Formula; Space group; Case; Method; Remark; Result
Co(0001) (clean surface); -; ordered monolayer of the phosphonic acid C12H27O3P (R-PO(OH)2 → RPO3* + H2, R = dodecyl), 3.17 molecules per nm², 1 per cell; optB88-vdW on rev-vdW-DF2 geometries; not checked against measurements; reaction energy per molecule (from the uncoated surface and the gas, negative if favourable) -2.59 eV
amorphous multicomponent oxide with In, Ga and Zn cations in a mole ratio of 2:1:1; -; O atom (bonded to 1 In, 1 Ga and 1 Zn at 1.94 to 2.10 Å), defect-free, quenched sample 1; r2SCAN; "such values missed their lab check; a learned potential made the glass"; "quadrupole coupling C_Q of ¹⁷O -2.39 MHz; field-gradient asymmetry η 0.86"
the reaction CH3C(CH)NC* + O* → CH3C(C)NC* + OH* on Ni(111); -; -; harmonic transition-state theory on rev-vdW-DF2; this method missed its lab check on barriers; "log10 of the forward rate constant in s⁻¹ (200 °C, per site at unit coverages) 1.7; log10 of the forward rate constant in s⁻¹ (300 °C, per site at unit coverages) 3.7; log10 of the forward rate constant in s⁻¹ (400 °C, per site at unit coverages) 5.2; log10 of the backward rate constant in s⁻¹ (300 °C, per site at unit coverages) 3.5"
Si(001)-(2×1) with spectator H adatoms and a single Sn atom in the closest equivalent top-layer site without a direct bond to the reaction site; -; reaction SiHCl3(g) → SiHCl2* + Cl* (dissociative adsorption) at the two atoms of one dimer (bare Si and bare Si), 2.36 nm² cell; transition-state theory on r2SCAN+rVV10; this method missed its lab check on barriers; "log10 of the rate of crossing the barrier in s⁻¹ (from the gas at 1 Torr, per free site, 400 °C) 2.1; log10 of the rate of crossing the barrier in s⁻¹ (from the gas at 1 Torr, per free site, 600 °C) 1.9; log10 of the rate of crossing the barrier in s⁻¹ (from the gas at 1 Torr, per free site, 800 °C) 1.9; log10 of the rate of crossing the barrier in s⁻¹ (from the gas at 1 Torr, per free site, 1000 °C) 1.9; log10 of the rate constant of crossing the barrier in s⁻¹ (from the adsorbed state, 400 °C) 10.5; log10 of the rate constant of crossing the barrier in s⁻¹ (from the adsorbed state, 600 °C) 10.8"
gas-phase reaction MoOBr4 → MoOBr3 + Br; -; -; PBE0-D3(BJ); -; "bond dissociation enthalpy at 298 K 133.9 kJ/mol; reaction entropy at 298 K and 1 bar 155 J/(mol K)"
Si–H bond scission by HF2⁻(aq) in the SiGe model cluster Si(GeH3)2(SiH3)–H; -; 3 further explicit waters, etchant at 1 mol/L, associative path; LC-ωPBE-D3(BJ)/SMD//B3LYP-D4; this method missed its lab check; "Gibbs energy of the reactant complex relative to the separated reactants (25 °C) 30.9 kJ/mol; Gibbs energy of the first transition state relative to the separated reactants (Si-F forms and 2 H transfers, 25 °C) 74.0 kJ/mol; Gibbs energy of the intermediate relative to the separated reactants (adduct, 25 °C) 73.3 kJ/mol; Gibbs energy of the second transition state relative to the separated reactants (Si-H breaks and H transfer, 25 °C) 94.3 kJ/mol; Gibbs energy of the product complex relative to the separated reactants (25 °C) -22.0 kJ/mol"
bcc Mo(110)/B20 CoSi(001) interface; -; listed from the bottom up, matched at 8:3 surface cells, strained by up to 2.2%, each crystal's close-packed rows turned from the last one's by 10°; r2SCAN; an idealized interface; "interlayer spacing (between the lower Mo and the upper CoSi) 2.39 Å; shortest Mo-Si distance (between the lower Mo and the upper CoSi) 2.41 Å; shortest Mo-Co distance (between the lower Mo and the upper CoSi) 2.37 Å"
Ta(110) with 0.8 Cl per nm² on its terrace; -; etch step *TaCl4 + *Cl → TaCl5(g) (the Ta is an adatom, and takes Cl from the terrace), 1.23 nm² cell; RPBE//r2SCAN+rVV10; "not checked against measurements; its electronic state is in doubt"; desorption energy of the gaseous product (from its lowest adsorbed form found) 2.51 eV
m-hafnium dioxide; -; Se at the O position (Se(O)), on the O site with 4 Hf neighbours at a mean 2.20 Å, net spin 0 μB at charge +4 and 1 μB at charge +3, in a metastable form at charge +3; r2SCAN; "it has rearranged away from the named sites; one charge is never the lowest (negative U)"; "mass-weighted displacement ΔQ between the charge states (+4/+3) 4.35 amu^½ Å; largest displacement of an atom between the charge states (+4/+3) 0.35 Å"
reaction Ru(chd)(CO)3* → Ru(CO)3* + chd* on Ru(10-15); -; chd: 1,3-cyclohexadiene; r2SCAN+rVV10//rev-vdW-DF2; "the same calculation in rev-vdW-DF2 missed its lab check; it probably has a faster way to split; DFT didn't follow the whole path"; "activation barrier from the adsorbed reactant 0.78 eV; energy of the transition state relative to the gas-phase reactant -3.95 eV"
coherent rutile TiO2/SnO2 multilayer with periodic (100) stacking; -; 3 and 3 cation planes in turn, stress-free, space group P2, the ideal rutile cell's axes, single domain at 0 K and fixed strain; PBEsol; "the same calculation in r2SCAN+rVV10 missed its lab check; the cell is polar, so this may be a frozen ferroelectric's response; undoped rutile TiO2 comes out much too soft"; "permittivity between fields of ±1 MV/cm (normal to the layers) 21.8; polarization induced by 1 MV/cm (normal to the layers) 1.85 μC/cm²; energy density stored at 1 MV/cm (normal to the layers) 0.92 J/cm³"
interstitial H in amorphous In-Zn oxide (In:Zn = 1:3); -; 153-atom sample no. 6, Fermi level at the conduction band minimum, against ½H2; HSE06; "a learned potential made the glass; the activation energy is too high, to judge by measurements"; lowest formation energy plus long-range migration barrier (charge +1) 0.07 eV
adsorbed layer of atomic fluorine on MoSi2(110) (tetragonal phase, Mo/Si-terminated); -; 1.25 nm² cell; rev-vdW-DF2; at best metastable in rev-vdW-DF2; "work function (16.8 per nm²) 7.87 eV; mean Bader charge per adsorbate (16.8 per nm²) -0.72 e"
surface reaction CHC(CF2)O_ads → CHC(CF)O_ads + F_ads on single-crystal Cu(111); -; -; RPBE//rev-vdW-DF2; -; activation barrier from the adsorbed reactant 0.67 eV
GaAs (gallium monoarsenide); -; vacancy–O defect pair (V(Ga)–O(As)), in its lowest form at each charge; r2SCAN; -; "relaxation volume (charge 0) -29.0 Å³; slope of the formation energy with tensile biaxial strain in the (001) plane (charge 0) 150 meV/%; slope of the formation energy with tensile strain under uniaxial stress along [110] (charge 0, minimum over orientations) 19 meV/%; slope of the formation energy with tensile strain under uniaxial stress along [110] (charge 0, maximum over orientations) 129 meV/%"
the gas-phase dissociative electron attachment e⁻ + Ge(NCO)4 → Ge(NCO)3 + NCO⁻; -; -; PBE0-D3(BJ)//ωB97X-D3(BJ); not checked against measurements; thermochemical threshold energy at 0 K 0.60 eV
neutral Cl atom interacting with a neutral Rb atom in vacuum; -; lowest electronic state found, the interaction energy over the bare nuclei's repulsion; scalar-relativistic r2SCAN; not checked against measurements; "screening function (0.2 Å apart) 0.254; screening function (0.25 Å apart) 0.195; screening function (0.3 Å apart) 0.152; screening function (0.35 Å apart) 0.123; screening function (0.4 Å apart) 0.101; screening function (0.45 Å apart) 0.0833"
orthorhombic Lu5Au2Te2; Cmce; r2SCAN structure, axes b < c < a; HSE06; without dispersion, so weakly bound layers or chains may lie too far apart; mean Fermi velocity 2.38 ×10⁵ m/s
F-doped amorphous In-Zn-O (one F_O, In:Zn = 1:5); -; at an O site originally bonded to Zn at 1.96 Å, Zn at 1.98 Å, Zn at 2.00 Å, In at 2.23 Å, Fermi level at the conduction band minimum, against ½F2 and ½O2; HISS; "a learned potential made the glass; not checked against measurements; one site in one model"; formation energy (charge +1) -0.67 eV
wurtzite Al0.67Sc0.33N with Mg on 2.08% of the cation sites and Hf on 2.08% of the cation sites; -; stress-free, one quasi-random Al30Sc16HfMgN48 cell, uniform polarization reversal through the layered hexagonal structure; HSE06 on r2SCAN+rVV10 geometries; not checked against measurements; switching barrier 67.4 meV per formula unit
gaseous YBr3; -; name: yttrium tribromide; r2SCAN-D4//ωB97X-D3(BJ); not checked against measurements; "vertical ionization energy 9.91 eV; adiabatic ionization energy 9.66 eV; vertical electron affinity 1.62 eV; adiabatic electron affinity 1.73 eV; anion vertical detachment energy 1.83 eV"
orthorhombic Ni2Si (dinickel silicide); Pnma; Si interstitial (Si(i)); r2SCAN + transition-state theory with r2SCAN vibrations; "this method missed its lab check on diffusion in compounds; its lowest form is Si on Ni's site plus Ni interstitial"; log10 of the defect's own diffusion coefficient in cm²/s at 300 °C (along c) -9.5
tetragonal LaSi2 (lanthanum disilicide); I4_1/amd; vacancy on the La sublattice (V(La)); LAK + defect scattering theory; not checked against measurements; residual resistivity in the dilute limit (averaged over directions) 12.0 μΩ cm per at.%
V_O defect in the vicinity of the interface between HfO2/SiO2 and Si0.75Ge0.25(001) coherently strained to Si; -; 0.3 Å into the Si0.75Ge0.25 from interface 1, the upper (001) face of Si0.75Ge0.25 against SiO2, total charge +1, reaction: Si-H-Si → Si-Si + H on a nearby anion; r2SCAN; "one path at one site in one model; the products have a lower arrangement; not checked against measurements"; "reverse barrier 1.33 eV; reaction energy (final less initial state) 0.90 eV"
180° ferroelectric domain wall lying in the (31-40) plane of wurtzite AlN; -; an IDB* with a kink every 3½ cells, whose step moves those kinks, at -1% biaxial strain across the polar axis; r2SCAN+rVV10; not checked against measurements; "wall energy 300 mJ/m²; barrier for the whole wall to move one step 163.7 mJ/m²; field that removes the barrier for the whole wall to move at 0 K 30 MV/cm; change in polarization across the wall 279.4 μC/cm²"
amorphous multicomponent oxide with In, Ga and Zn cations in a mole ratio of 5:1:6; -; "O atom (bonded to 1 In and 3 Zn; 3.94 Å from the defect) at interstitial H (charge +1; as a hydroxyl; nearest metals Zn at 2.5 Å, In at 2.6 Å, In at 2.7 Å, In at 3.1 Å and Ga at 3.2 Å)"; HSE06 on r2SCAN geometries; "such values missed their lab check; a learned potential made the glass"; quadrupole coupling C_Q of ¹⁷O 2.33 MHz
amorphous multicomponent oxide with In, Ga and Zn cations in a mole ratio of 1:3:2; -; "O atom (bonded to 2 In and 1 Ga; 3.45 Å from the defect) at an O vacancy holding two H (charge +2; as one H on metal and a hydroxyl; the missing O was bonded to 2 In, 1 Ga and 1 Zn; nearest metals Ga at 1.7 Å, In at 2.2 Å, Zn at 2.6 Å, In at 2.7 Å and Ga at 3.7 Å)"; LAK on r2SCAN geometries; "such values missed their lab check; a learned potential made the glass"; quadrupole coupling C_Q of ¹⁷O 4.46 MHz
argutite (germanium oxide); -; H–N defect pair (H(i)–N(O)), in its lowest form at each charge; HSE06; not checked against measurements; "transition level above valence band (+1/0) 0.39 eV; pressure coefficient of the transition level's height above the valence band (+1/0) -11 meV/GPa; pressure coefficient of the transition level's depth below the conduction band (+1/0) 64 meV/GPa"
gas-phase dissociation Rh(C5Me5)(cod) → Rh(cod) + C5Me5; -; cod: 1,5-cyclooctadiene; B2GP-PLYP-D3(BJ)//ωB97X-D3(BJ); not checked against measurements; bond dissociation energy at 0 K 4.46 eV
amorphous-phase InGaZnO4; -; "O atom (bonded to 2 Ga and 1 Zn; 3.83 Å from the defect) at an O vacancy holding one H (charge +1; as H on metal; the missing O was bonded to 1 Ga and 2 Zn; nearest metals Zn at 1.8 Å, Zn at 2.6 Å, Ga at 3.5 Å, Zn at 3.6 Å and Zn at 3.6 Å)"; r2SCAN; "such values missed their lab check; a learned potential made the glass; includes a lasting rearrangement of the glass"; "quadrupole coupling C_Q of ¹⁷O 5.19 MHz; field-gradient asymmetry η 0.71"
indiffusion of atomic carbon at the aluminum/scandium-terminated Al3Sc(111) surface; -; 1.1 C atoms/nm², from its most stable site on the surface to that up to 2.15 Å deep; BEEF-vdW + harmonic transition-state theory on rescaled rev-vdW-DF2 geometries and vibrations; not checked against measurements; "log10 of the rate constant in s⁻¹ (200 °C) 4.4; log10 of the rate constant in s⁻¹ (300 °C) 5.9; log10 of the rate constant in s⁻¹ (400 °C) 7.0"
MoO(H2O)N* → MoON* + H2O* on the Mo/N-terminated β-Mo2N(001) surface; -; -; harmonic transition-state theory on r2SCAN+rVV10//rev-vdW-DF2; the same calculation in rev-vdW-DF2 missed its lab check on barriers; "log10 of the forward rate constant in s⁻¹ (200 °C) 6.8; log10 of the forward rate constant in s⁻¹ (300 °C) 7.9; log10 of the forward rate constant in s⁻¹ (400 °C) 8.6; log10 of the backward rate constant in s⁻¹ (300 °C, per site at unit coverages) 9.3"